First-principles data

Compound	Symmetry	Method	Atomic volume [Å³ per atom]
Ni2NbHf	C2/m	r²SCAN	15.2